DFT results

Compound; Case; Theory; Remark; Stable charge state at the VBM of amorphous Si3N4 [e]; Equilibrium charge state at E_F = E_C in a-Si3N4 [e]
vacant N site near the interface of SiO2 on Si3N4; distance to interface 2 = 2.4 Å, in a-Si3N4, Si coordination number 3; r²SCAN; "one site in one model; shallow levels aren't counted"; 1; -1